Calculated properties

We ran ωB97M-V/SMD//B3LYP-D4 with no outer waters on aqueous [Mg(OH)(H2O)5]⁺ (octahedral, singlet) and found that its Mg–OH Wiberg bond index is 0.15, its Mg–Ow Wiberg bond index (min) is 0.08 and its highest WBI among the Mg–H2O bonds is 0.09.